Simulation summary

Task: estimate the HSE06 result for CaTiPbO5 (P-1) (remark: doubtful: it includes the strain energy of another functional's geometry).
Answer: energy of mixing from CaTi2O5 and CaPb2O5 in the P-1 structure 56.76 meV/atom